Calculated properties

[optB88-vdW] Sr2ZnO3 (space group C2/c, no. 15), (001) face, 17.7 Å film: ionization energy = 4.71 eV
[r2SCAN] Mg2Cd3Te5 (space group Imm2, no. 44), (100) face, 4.6 Å film: ionization energy = 5.87 eV